Computed values

According to PBE0-D3(BJ), the gas-phase reaction SnH3(OtBu) → SnH3 + OtBu (remark: not checked against measurements) has a bond strength as the dissociation enthalpy at T = 298 K of 308.8 kJ mol⁻¹ and a reaction entropy at 298 K and 1 bar of 162 J/(mol K).

At the ωB97M-V//PBE0-D3(BJ) level, the gas-phase reaction SiFCl3 → SiCl3 + F shows a bond strength as the dissociation enthalpy at T = 298 K of 644.2 kJ mol⁻¹, a Gibbs free energy of reaction at 298 K and 1 bar of 600 kJ mol⁻¹, a Gibbs free energy of reaction at 500 K and 1 bar of 570 kJ mol⁻¹ and a Gibbs free energy of reaction at 700 K and 1 bar of 540 kJ mol⁻¹.

At the PBE0-D3(BJ) level, the gas-phase reaction GeCl2(SMe2) → GeCl2 + Me2S (remark: not checked against measurements) shows a bond strength as the dissociation enthalpy at T = 298 K of 85.9 kJ mol⁻¹ and a reaction entropy at 298 K and 1 bar of 153 J/(mol K).

At the PBE0-D3(BJ) level, the gas-phase reaction SEt2 → SEt + Et (remark: not checked against measurements) shows a bond strength as the dissociation enthalpy at T = 298 K of 293.0 kJ mol⁻¹ and a reaction entropy at 298 K and 1 bar of 195 J/(mol K).

According to PBE0-D3(BJ), the gas-phase reaction GeCl2(NCMe) → GeCl2 + MeCN (NCMe: acetonitrile) (remark: not checked against measurements) has a bond strength as the dissociation enthalpy at T = 298 K of 45.2 kJ mol⁻¹ and a reaction entropy at 298 K and 1 bar of 117 J/(mol K).

According to ωB97M(2)//PBE0-D3(BJ), the gas-phase reaction SiCl(OMe)3 → Si(OMe)3 + Cl has a bond strength as the dissociation enthalpy at T = 298 K of 505.1 kJ mol⁻¹.

According to r2SCAN-D4//PBE0-D3(BJ), the gas-phase reaction TaCl(NMe2)4 → TaCl(NMe2)3 + NMe2 (remark: not checked against measurements) has a bond strength as the dissociation enthalpy at T = 298 K of 279.6 kJ mol⁻¹.

At the ωB97M-V//PBE0-D3(BJ) level, the gas-phase reaction Si(NMe2)(OiPr)3 → Si(OiPr)3 + NMe2 (remark: not checked against measurements) shows a bond strength as the dissociation enthalpy at T = 298 K of 440.9 kJ mol⁻¹, a Gibbs free energy of reaction at 298 K and 1 bar of 379 kJ mol⁻¹, a Gibbs free energy of reaction at 500 K and 1 bar of 336 kJ mol⁻¹ and a Gibbs free energy of reaction at 700 K and 1 bar of 295 kJ mol⁻¹.

At the ωB97M(2)//PBE0-D3(BJ) level, the gas-phase reaction PH2Me → PH2 + Me shows a bond strength as the dissociation enthalpy at T = 298 K of 305.2 kJ mol⁻¹.

According to PBE0-D3(BJ), the gas-phase reaction SeMe(SMe) → SeMe + SMe (remark: not checked against measurements) has a bond strength as the dissociation enthalpy at T = 298 K of 233.8 kJ mol⁻¹ and a reaction entropy at 298 K and 1 bar of 146 J/(mol K).

At the CCSD(T)//PBE0-D3(BJ) level, the gas-phase reaction TiCpMe3 → TiCpMe2 + Me shows a bond strength as the dissociation enthalpy at T = 298 K of 242.3 kJ mol⁻¹.

According to r2SCAN-D4//PBE0-D3(BJ), the gas-phase reaction Ru(EtCp)Et(CO)2 → Ru(EtCp)(CO)2 + Et (remark: not checked against measurements) has a bond strength as the dissociation enthalpy at T = 298 K of 200.9 kJ mol⁻¹.

At the r2SCAN-D4//PBE0-D3(BJ) level, the gas-phase reaction NbO(NH2)3 → NbO(NH2)2 + NH2 (remark: not checked against measurements) shows a bond strength as the dissociation enthalpy at T = 298 K of 381.1 kJ mol⁻¹.

At the CCSD(T)//PBE0-D3(BJ) level, the gas-phase reaction Ta(tBu)Cl4 → TaCl4 + tBu shows a bond strength as the dissociation enthalpy at T = 298 K of 187.8 kJ mol⁻¹.

At the CCSD(T)//PBE0-D3(BJ) level, the gas-phase reaction HfCl3(dmp) → HfCl3 + dmp (dmp: 3-dimethylaminopropyl) (remark: not checked against measurements) shows a bond strength as the dissociation enthalpy at T = 298 K of 403.2 kJ mol⁻¹.

At the r2SCAN-D4//PBE0-D3(BJ) level, the gas-phase reaction TiCl3(acac) → TiCl3 + acac (acac: acetylacetonato) (remark: not checked against measurements) shows a bond strength as the dissociation enthalpy at T = 298 K of 392.8 kJ mol⁻¹.

At the ωB97M(2)//PBE0-D3(BJ) level, the gas-phase reaction AuMe(PMe3) → AuMe + PMe3 (remark: this method missed its lab check) shows a bond strength as the dissociation enthalpy at T = 298 K of 198.6 kJ mol⁻¹.

At the ωB97M-V//PBE0-D3(BJ) level, the gas-phase reaction P(OEt)3 → P(OEt)2 + OEt (remark: not checked against measurements) shows a bond strength as the dissociation enthalpy at T = 298 K of 385.9 kJ mol⁻¹, a Gibbs free energy of reaction at 298 K and 1 bar of 324 kJ mol⁻¹, a Gibbs free energy of reaction at 500 K and 1 bar of 280 kJ mol⁻¹ and a Gibbs free energy of reaction at 700 K and 1 bar of 236 kJ mol⁻¹.

According to ωB97M-V//PBE0-D3(BJ), the gas-phase reaction Si(OH)4 → Si(OH)3 + OH (remark: not checked against measurements) has a bond strength as the dissociation enthalpy at T = 298 K of 577.0 kJ mol⁻¹, a Gibbs free energy of reaction at 298 K and 1 bar of 526 kJ mol⁻¹, a Gibbs free energy of reaction at 500 K and 1 bar of 491 kJ mol⁻¹ and a Gibbs free energy of reaction at 700 K and 1 bar of 457 kJ mol⁻¹.

According to PBE0-D3(BJ), the gas-phase reaction Cr(CO)3 → Cr(CO)2 + CO (remark: this method missed its lab check; a ground state's spin is unsure) has a bond strength as the dissociation enthalpy at T = 298 K of 123.2 kJ mol⁻¹ and a reaction entropy at 298 K and 1 bar of 128 J/(mol K).

According to ωB97M-V//PBE0-D3(BJ), the gas-phase reaction CrCl3 → CrCl2 + Cl has a bond strength as the dissociation enthalpy at T = 298 K of 275.2 kJ mol⁻¹, a Gibbs free energy of reaction at 298 K and 1 bar of 236 kJ mol⁻¹, a Gibbs free energy of reaction at 500 K and 1 bar of 209 kJ mol⁻¹ and a Gibbs free energy of reaction at 700 K and 1 bar of 181 kJ mol⁻¹.

According to ωB97M-V//PBE0-D3(BJ), the gas-phase reaction GeCl3(NEtMe) → GeCl2(NEtMe) + Cl has a bond strength as the dissociation enthalpy at T = 298 K of 369.4 kJ mol⁻¹, a Gibbs free energy of reaction at 298 K and 1 bar of 326 kJ mol⁻¹, a Gibbs free energy of reaction at 500 K and 1 bar of 297 kJ mol⁻¹ and a Gibbs free energy of reaction at 700 K and 1 bar of 267 kJ mol⁻¹.

According to ωB97M(2)//PBE0-D3(BJ), the gas-phase reaction TiBr4 → TiBr3 + Br has a bond strength as the dissociation enthalpy at T = 298 K of 322.6 kJ mol⁻¹.

According to PBE0-D3(BJ), the gas-phase reaction Pt(CO)3(PEt3) → Pt(CO)2(PEt3) + CO (remark: not checked against measurements) has a bond strength as the dissociation enthalpy at T = 298 K of 81.4 kJ mol⁻¹ and a reaction entropy at 298 K and 1 bar of 168 J/(mol K).

At the PBE0-D3(BJ) level, the gas-phase reaction PtBr3 → PtBr2 + Br (remark: not checked against measurements; spin-orbit coupling is treated only roughly) shows a bond strength as the dissociation enthalpy at T = 298 K of 157.5 kJ mol⁻¹ and a reaction entropy at 298 K and 1 bar of 97 J/(mol K).

At the r2SCAN-D4//PBE0-D3(BJ) level, the gas-phase reaction InCl2I → InCl2 + I (remark: not checked against measurements) shows a bond strength as the dissociation enthalpy at T = 298 K of 246.1 kJ mol⁻¹.

At the r2SCAN-D4//PBE0-D3(BJ) level, the gas-phase reaction Ni(CO)3(CNMe) → Ni(CO)2(CNMe) + CO (CNMe: methyl isocyanide) (remark: this method missed its lab check) shows a bond strength as the dissociation enthalpy at T = 298 K of 136.3 kJ mol⁻¹.

At the ωB97M-V//PBE0-D3(BJ) level, the gas-phase reaction W(NtBu)2(OtBu)2 → W(NtBu)2(OtBu) + OtBu (remark: not checked against measurements) shows a bond strength as the dissociation enthalpy at T = 298 K of 429.0 kJ mol⁻¹, a Gibbs free energy of reaction at 298 K and 1 bar of 361 kJ mol⁻¹, a Gibbs free energy of reaction at 500 K and 1 bar of 313 kJ mol⁻¹ and a Gibbs free energy of reaction at 700 K and 1 bar of 265 kJ mol⁻¹.

At the PBE0-D3(BJ) level, the gas-phase reaction Sn(OH) → Sn + OH (remark: not checked against measurements; spin-orbit coupling is treated only roughly) shows a bond strength as the dissociation enthalpy at T = 298 K of 337.9 kJ mol⁻¹ and a reaction entropy at 298 K and 1 bar of 92 J/(mol K).

At the r2SCAN-D4//PBE0-D3(BJ) level, the gas-phase reaction MoH5 → MoH4 + H (remark: not checked against measurements) shows a bond strength as the dissociation enthalpy at T = 298 K of 208.7 kJ mol⁻¹.

According to CCSD(T)//PBE0-D3(BJ), the gas-phase reaction ZnMe(NMe2) → ZnMe + NMe2 (remark: not checked against measurements) has a bond strength as the dissociation enthalpy at T = 298 K of 308.8 kJ mol⁻¹.

At the CCSD(T)//PBE0-D3(BJ) level, the gas-phase reaction ZnH(NEt2) → Zn(NEt2) + H shows a bond strength as the dissociation enthalpy at T = 298 K of 352.5 kJ mol⁻¹.